crystal & space group & case & method & result \\
\hline
Hf$_{5}$ZrNi$_{3}$Pt$_{3}$Ge$_{6}$ & Pmm2 & - & GGA-PBEsol & m$_{h}$* (harmonic average over directions) 0.483 m_0; enthalpy of mixing ΔH$_{mix}$ from the P-4m2 end members Zr$_{2}$NiPtGe$_{2}$ and Hf$_{2}$NiPtGe$_{2}$ -1.402 meV atom⁻¹ \\
Hg3SeTe2 & I-4m2 & (100) surface, 6.8 Å film & r2SCAN meta-GGA & VBM depth below vacuum 5.2 eV \\